DFT results

Compound & System & Functional & r_Rh–Si (new bond in product 1) [angstrom] & Mayer's bond order for the new rhodium-silicon bond in the first-listed product & Hirshfeld partial charge on the Rh atom of the first product [e] \\
\hline
the gas-phase silylation Rh(hfac)(CO)2 + SiH2Cl2 → Rh(SiHCl2)(CO)2 + Hhfac & Hhfac: hexafluoroacetylacetone (enol), hfac: hexafluoroacetylacetonate & ωB97X-D3(BJ) & 2.26 & 0.86 & 0.06 \\